Calculated properties

## Mo2Co3Cu (space group P-6m2)
EAM (force field) results
lowest zone-center optical phonon frequency (negative if imaginary): 48.00 cm⁻¹